rutile VO$_{2}$, (1 0 0)-oriented surface, film 11.3 angstroms in thickness / DFT-PBEsol / surface energy σ: 0.70 J/m^2
Mg$_{3}$ZnO$_{4}$ (magnesium zinc oxide) (No. 47), V$_{Mg}^{×}$ (site 1 of 2), supercell size: 32 atoms / DFT-PBEsol (remark: doubtful) / calculated largest eigenvalue gap in the neighborhood of the Fermi level: 3.125 eV
InAl$_{2}$Sb$_{2}$As (No. 156), Sn$_{Sb}$ (next to 4 Al), sublattice concentration 1/8 / DFT-PBEsol / calculated electronic gap between occupied and empty levels: 0.000 eV
TlInP$_{2}$ (thallium indium phosphide) (No. 160), (11$\bar{2}$0)-oriented surface, film 6.4 angstroms in thickness / SevenNet-l3i5 (machine-learned potential) / surface energy σ: 0.45 J/m^2